Calculations on ordered In0.5Al0.5P0.5Sb0.5 (space group P222_1, #17) (at the lattice parameters of InAlAsSb) with GGA-PBEsol yield a ⟨dNN⟩ of 2.567 Å and a P-site bond length averaged over the 4 nearest neighbours of 2.556 Å. Calculations on MgY2F8 (space group C2/m, #12) (under uniaxial strain of +3% in the [010] direction) with GGA-PBEsol yield a min. optical phonon freq. at Γ (imag. as negative) of 110.2 cm-1, a ⟨ε∞⟩ of 2.378 and an isotropically averaged refractive index n(λ → ∞) of 1.542.